First-principles data

Mo2NbCN2(11-20) surface (P3m1, trigonal), 4.4 Å slab
functional: DFT (PBE)
D(E) averaged from about 0.2 eV below to about 0.2 eV above E_F: 0.688 states/eV per atom

WMoC2 (P-3m1), (10-10) surface, 7.6 Å film
functional: DFT (PBE)
mean NN distance: 2.143 Å
film thickness t from the outermost nuclear positions: 6.254 Å
min. internuclear distance: 2.100 Å

sodium yttrium scandium sulfide (NaY2ScS4) (C2/m, monoclinic), (010) slab, 9.7 Å slab
functional: DFT (PBE)
D(E) averaged from about 0.2 eV below to about 0.2 eV above E_F: 0.438 states/eV per atom

W2S3Te (R3m, rhombohedral)
functional: DFT (PBEsol)
calculated largest spacing between adjacent energy levels near the Fermi level: 0.474 eV
calculated HOMO-LUMO energy gap ΔE_HL: 0.474 eV

tantalum niobium oxide (TaNbO5) (Pmn21, orthorhombic), (100) slab, 7.7 Å slab
functional: DFT (PBEsol)
mean NN distance: 1.859 Å
film thickness t from the outermost nuclear positions: 6.311 Å
min. internuclear distance: 1.829 Å

InBi2SbTe3Se3 (Cm, monoclinic), 2D sheet, 2 layers thick
functional: PET-OMat-S+D3(BJ) (machine-learned potential)
energy of cleavage: 0.40 J/m^2

LuLaO2Cl2 (Imma, orthorhombic)
functional: DFT (PBE)
crystal density: 6.217 g/cc
mean NN distance: 2.535 Å
a: 5.623 Å
b lattice parameter: 5.653 Å
length of lattice vector c: 14.01 Å
average distance d_avg from La to the 4 nearest atoms: 2.406 Å

tetragonal PbO, 2D sheet, 2 layers thick
functional: PBE0@PBE
ionization potential (IP): 5.39 eV

indium gallium sulfide (InGaS2) (P63mc, hexagonal), 2D sheet, 2 layers thick
functional: PBE+D3(BJ)
remark: doubtful
EA: 4.85 eV

PdAu2 intermetallic (I4/mmm, tetragonal), neutral Pd vacancy, Au-rich limit, 27-atom supercell
functional: PET-OMat-S (machine-learned potential)
energy of formation: 0.62 eV

WPCl, sheet
functional: HSE06 hybrid DFT
calculated largest spacing between adjacent energy levels near the Fermi level: 1.624 eV
calculated HOMO-LUMO energy gap ΔE_HL: 1.624 eV

W3MoO12 (P4mm), neutral W vacancy (site 3 of 3), 32-atom cell
functional: r2SCAN meta-GGA
total magnetic moment per cell: 6 μB
maximum atom-resolved spin moment: 1.314 μB

hafnium zirconium titanium oxide (HfZrTi2O8) (Pmm2, orthorhombic), neutral O vacancy (site 5 of 8), 24-atom simulation cell, with respect to the elemental phases
functional: r2SCAN meta-GGA
energy of formation: 6.61 eV

Ge3N4 (I-43d, cubic), S on the N site, 1-in-16 replacement
functional: DFT (PBEsol)
energy of substitution: 2.51 eV

rhombohedral NiSe, neutral Se antisite on the Ni site, 30-site supercell
functional: DFT-LDA
D(E) averaged from about 0.4 eV below to about 0.4 eV above E_F: 0.593 states/eV per atom

TaNb intermetallic (Cmmm, orthorhombic), (010) slab, 4.6 Å slab
functional: r2SCAN meta-GGA
D(E) averaged from about 0.2 eV below to about 0.2 eV above E_F: 1.353 states/eV per atom

LaAu intermetallic (Cmcm, orthorhombic), (010) slab, 5.7 Å slab
functional: DFT (PBEsol)
mean NN distance: 3.035 Å
film thickness t from the outermost nuclear positions: 3.056 Å
min. internuclear distance: 2.960 Å

SiO2(100) surface (I41/amd, tetragonal), 3.5 Å slab
functional: r²SCAN+rVV10
remark: doubtful: it includes the strain energy of another functional's geometry
specific surface energy: 1.24 J/m^2
experiment: SiO2 (phase not stated): mean surface energy 0.307 J/m² (silica)

hafnium tantalum boride (HfTaB2) (P4/mmm, tetragonal)
functional: r2SCAN meta-GGA
D(E) averaged from about 0.2 eV below to about 0.2 eV above E_F: 0.297 states/eV per atom
avg. Fermi velocity v_F: 8.309 10⁵ m/s

CdZnTe2 (R3m), (11-20) surface, 6.6 Å film
functional: DFT (PBEsol)
mean NN distance: 2.642 Å
film thickness t from the outermost nuclear positions: 4.982 Å
min. internuclear distance: 2.577 Å

rutile (TiO2), (001) slab, 5.8 Å slab
functional: DFT-LDA
mean NN distance: 1.779 Å
film thickness t from the outermost nuclear positions: 4.574 Å
min. internuclear distance: 1.758 Å

cobalt nickel silicide (Co3NiSi2) (P21/m, monoclinic), (010) slab, 7.3 Å slab
functional: PET-OMat-S (machine-learned potential)
specific surface energy: 2.28 J/m^2

α-PtTi(001) surface, 4.8 Å slab
functional: PW91
remark: doubtful: it includes the strain energy of another functional's geometry
specific surface energy: 1.66 J/m^2

TiGeSi(010) surface (Fdd2, orthorhombic), 4.3 Å slab
functional: DFT (PBEsol)
mean NN distance: 2.482 Å
film thickness t from the outermost nuclear positions: 2.680 Å
min. internuclear distance: 2.462 Å

Al4TeSeS2, neutral S vacancy (site 2 of 2) in a sheet, 32-site supercell
functional: LAK
remark: doubtful
ionization potential (IP): 5.56 eV

thallium aluminum fluoride (TlAlF4) (I4/mcm, tetragonal), neutral F vacancy (2-fold site), 24-atom simulation cell, with respect to the elemental phases
functional: DFT-LDA
remark: doubtful: it includes the strain energy of another functional's geometry
energy of formation: 6.94 eV

V3CN2(10-10) surface (P-3m1, trigonal), 10.1 Å slab
functional: DFT-LDA
remark: doubtful: it includes the strain energy of another functional's geometry
specific surface energy: 2.76 J/m^2

Au3CuSn4 intermetallic (C2/m, monoclinic), (100) slab, 5.4 Å slab
functional: DFT (PBEsol)
specific surface energy: 1.00 J/m^2

dhcp Co
functional: r2SCAN meta-GGA
D(E) averaged from about 0.2 eV below to about 0.2 eV above E_F: 0.682 states/eV per atom
avg. Fermi velocity v_F: 4.081 10⁵ m/s
degree of spin polarisation around E_F: -63.84 %
maximum atom-resolved spin moment: 1.830 μB
experiment: Co (phase not stated): ordered moment 1.71 μB (for Co, net of 3d and 4s parts, neutron diffraction)

ZrGa2-type Al2Ti(010) surface, 6.1 Å slab
functional: SevenNet-l3i5 (machine-learned potential)
specific surface energy: 1.52 J/m^2

GaBiCS (R3m, rhombohedral), 2D sheet, 2 layers thick
functional: HSE06@PBE
remark: doubtful
ionization potential (IP): 6.56 eV

B2 TiCo (Pm-3m), (110) surface, 10.5 Å film
functional: DFT (PBEsol)
D(E) averaged from about 0.2 eV below to about 0.2 eV above E_F: 0.921 states/eV per atom
degree of spin polarisation around E_F: 13.34 %
maximum atom-resolved spin moment: 0.538 μB